Simulation summary

amorphous mixed oxide of indium, gallium and zinc in the atomic proportions 3:1:1, In atom (bonded to 6 O; 3.71 Å from the defect) at an O vacancy (charge 0; the missing O was bonded to 2 In, 1 Ga and 1 Zn; nearest metals In at 1.4 Å, Ga at 1.7 Å, Zn at 2.5 Å, In at 2.5 Å and In at 3.7 Å) by DFT-r2SCAN (remark: such values missed their lab check, which had only other elements; a learned potential made the glass) => ¹¹⁵In NQCC (C_Q) -211 MHz, asymmetry parameter of the nuclear quadrupole interaction 0.58
aluminum nitride, C interstitial (Cᵢ), charge -2, no free-carrier scattering, 1e20 defects/cm³, averaged over directions by PBEsol (partly with r2SCAN force constants) + T-matrix and Boltzmann transport (remark: the same calculation in r2SCAN missed its lab check on dopants that give free carriers; the defect's scattering is probably a little low; from a small supercell, whose images affect the defect strongly) => thermal conductivity (lattice part, 200 K) 175 W m-1 K-1, thermal conductivity (lattice part, 400 K) 99.4 W m-1 K-1, thermal conductivity (lattice part, 600 K) 72.2 W m-1 K-1
dissociation of an isolated CrOCl₄ molecule into CrOCl₃ and Cl⁻ upon capture of a free electron by r2SCAN-D4//ωB97X-D3(BJ) (remark: not checked against measurements) => thermodynamic threshold energy at 0 K -2.80 eV
the aqueous cleavage of the B-O bond of B(OH)2-OSi(OH)3 (a cluster model of borosilicate glass) by OH⁻, 3 further explicit waters, etchant at 1 mol/L, associative path by DLPNO-CCSD(T)/CBS//B3LYP-D4 plus ωB97M-V/SMD solvation (remark: this method missed its lab check) => G(reactant complex) − G(separated reactants) at 25 °C -24.6 kJ/mol, relative Gibbs energy of TS1 (B-O bond forming and H transfer, 25 °C, separated reactants taken as zero) 20.7 kJ/mol, relative Gibbs energy of the intermediate adduct (25 °C, separated reactants taken as zero) -31.5 kJ/mol, ΔG of TS2 vs. separated reactants (B–O cleavage, 25 °C) 17.6 kJ/mol, relative Gibbs energy of the post-reaction complex (25 °C, separated reactants as zero) -29.4 kJ/mol
a free-standing (100) film of 6 cation layers cut from monoclinic (P21/c) ZrO2, 2×1 cell, bare by r2SCAN+rVV10 (remark: not checked against measurements) => surface stress component parallel to the 10.47 Å lattice vector (positive = tensile) 0.70 N/m, τ_⊥ (surface stress normal to the 10.47 Å cell edge, tension positive) -0.63 N/m, abs. shear surface stress (along the 10.47 Å cell axis) 0.00 N/m
CH4 adsorbed on Si-terminated tetragonal MoSi2(112) by optB88-vdW//rev-vdW-DF2 (remark: the same calculation in rev-vdW-DF2 missed its lab check) => energy of adsorption (negative = exothermic) -0.18 eV
CH₃OH* → CH₂OH* + H* on Ru(101̄1) by harmonic transition-state theory on optB88-vdW//rev-vdW-DF2 (remark: the same calculation in rev-vdW-DF2 missed its lab check on barriers) => log10 of the forward rate constant in s⁻¹ at 200 °C 6.7, log10 of the forward rate constant in s⁻¹ at 300 °C 7.6, log10 of the forward rate constant in s⁻¹ at 400 °C 8.2, log10(k_rev/s⁻¹) at 300 °C, per site at unit coverages 5.1, log10 of the reactive uptake coefficient per gas-surface collision at T = 300 °C -1.4
magnesia, Ag interstitial (Agᵢ), in the lowest form on its migration path by DFT-HSE06 (remark: a rival form or path lies close; not checked against measurements) => charge-state +1 relaxation volume, Fermi level pinned to the valence band edge 32.0 Å3, relaxation volume for q = +1, E_F at the CBM 42.3 Å3
vitreous TiO₂, reaction Ti-O + NH3 → Ti-NH2 + H-O of one molecule with one Ti-O bond, at one 1.92 Å bond picked for a low transition state, with the attacked Ti bonded to 5 O, and the leaving O to 3 Ti at angles of 105° and 114° to the bond by r2SCAN+rVV10 (remark: barely checked against measurements; a learned potential made the glass; other bonds change too; probably about 0.2 eV too low, to judge by coupled cluster on molecules; the search is unsure in glasses with a metal; includes the molecule's move from another atom, where it may react more easily; the attacked bond doesn't fully break) => barrier to reaction from the molecule's energetically most favourable state beside the bond 1.17 eV
initially bare α-quartz SiO2(0001), closed by siloxane bridges, after adsorbing 2.8 HBr per nm², reaction HBr(g) → HBr(surface, split or whole), 1.44 nm² cell by r2SCAN+rVV10 (remark: not checked against measurements; a rebuilt layer, which a real surface needn't reach) => mean energy of reaction for building up this coverage from zero -0.61 eV, mean differential reaction energy over the coverage step from 1.4 per nm² to this coverage -0.46 eV
bare bixbyite Y2O3(111), reaction Y* + BCl3(g) → [1 B in Y's place]* + YCl3(g) at a top Y atom (originally bonded to 5 O), 1.94 nm² cell by rev-vdW-DF2//r2SCAN+rVV10 (remark: not checked against measurements) => reaction energy of the conversion 0.85 eV
orthorhombic Hf0.5Zr0.5O2(100) on amorphous SiO2, Hf atom (bonded to 7 O at 1.94 to 2.31 Å; 3.8 Å from the defect's centre; 1.4 Å into the orthorhombic Hf0.5Zr0.5O2 from the interface) at interstitial H (charge +1; 1.4 Å into the amorphous SiO2 from the interface) in a stack by PBEsol ΔSCF on HSE06 geometries (remark: atoms' shifts narrowly missed their lab check; one small model of the interface; the alloy is an ordered stand-in; the frozen core made Hf's shifts 21% too large in test molecules) => core-level Hf 4f binding-energy shift (relative to the mean line inside the orthorhombic Hf0.5Zr0.5O2 without the defect) 0.15 eV, initial-state part of the Hf 4f shift (relative to the mean line inside the orthorhombic Hf0.5Zr0.5O2 without the defect) 0.05 eV, final-state contribution to the Hf 4f core-level shift relative to the average line inside defect-free orthorhombic Hf₀.₅Zr₀.₅O₂ 0.10 eV
amorphous mixed oxide of indium, gallium and zinc in the atomic proportions 3:1:2, In atom (bonded to 5 O at 2.07 to 2.28 Å), defect-free, quenched sample 7 by HSE06 on r2SCAN geometries (remark: such values missed their lab check, which had only other elements; a learned potential made the glass) => ¹¹⁵In NQCC (C_Q) -228 MHz
perovskite SrTiO3 with 1 Ga for Ti and 1 interstitial H in 8 formula units, lowest arrangement found, stress-free, space group Pm, pseudocubic axes a ≤ b ≤ c, single domain at 0 K and fixed strain by DFT (LDA) (remark: the same calculation in r2SCAN+rVV10 missed its lab check; functionals disagree over twofold along one direction; functionals disagree on whether it's polar; the cell is polar, so this may be a frozen ferroelectric's response; omits the quantum motion that keeps real SrTiO3 non-polar) => average static permittivity ⟨ε_s⟩ 187, static dielectric tensor component ε_aa 98.2, static permittivity in the b direction 145, static dielectric constant along c 317
amorphous Ta₂O₅ with 4.7 OH/nm², reaction [C4H9S]* + HfCl4 → Cl* + [C4H9S]HfCl3* at a full inhibitor layer of butanethiol (bound by BuSH + OH* → C4H9S* + H2O; 3.1 per nm²), less one molecule per cell,, 1.27 nm² cell by HSE06-D3(BJ)//r2SCAN+rVV10 (remark: not checked against measurements; an unconfirmed saddle; one patch of a glass that a learned potential made; the slab has a lower form) => transition-state level, with the zero of energy at the separated reactants -1.20 eV, transition-state energy relative to the adsorbed state 0.85 eV
non-crystalline InGaZnO₄ formed by cooling at 3 kelvin per picosecond, O atom (bonded to 1 In, 1 Ga and 2 Zn; 3.38 Å from the defect) at interstitial H (charge -1; as a hydroxyl; nearest metals Ga at 2.4 Å, In at 2.6 Å, Ga at 2.7 Å, Ga at 2.9 Å and Zn at 3.1 Å) by DFT-r2SCAN (remark: not checked against measurements; a learned potential made the glass; metals trap two of the electrons, and in HSE06 such forms are almost never as stable as charge +1; without the cell's charged background, about 0.2 eV higher per unit of positive charge; with the core hole its sign may differ) => initial-state oxygen 1s core-electron binding energy minus its mean value in the film without defects -0.13 eV, O 1s binding energy shift in the initial-state approximation, relative to the same atom without the defect -0.46 eV